Simulation summary

Task: estimate the PBEsol on HSE06 geometries result for Bi on Si's site next to Te on Si's site in diamond cubic Si (Fd-3m) (charge 0, spin 1/2, about C3v symmetry, nucleus: Bi with 3 Si at 2.62 to 2.63 Å and 1 Te at 3.21 Å, part of the defect, 3.99 Å from the atom with the most spin) (remark: probably depends on the cell's size; rough, as it's sensitive to the k-mesh; the isotropic part lacks core polarization).
Answer: ²⁰⁹Bi isotropic hyperfine parameter a -29.5 MHz and anisotropic ²⁰⁹Bi hyperfine constant b (A∥ = a + 2b) 2.73 MHz

Q: What does DD-PBE0 on HSE06 geometries give for Bi replacing In in bixbyite diindium trioxide (Ia-3) (charge +1, spin 1/2, on the In site with 6 O at a mean 2.19 Å, about C2 symmetry, nucleus: Bi with 6 O at 2.17 to 2.25 Å, part of the defect and with the most spin) (remark: the isotropic part lacks core polarization)?
A: The ²⁰⁹Bi isotropic hyperfine parameter a is 26074 MHz and the anisotropic ²⁰⁹Bi hyperfine constant b (A∥ = a + 2b) is 10.3 MHz.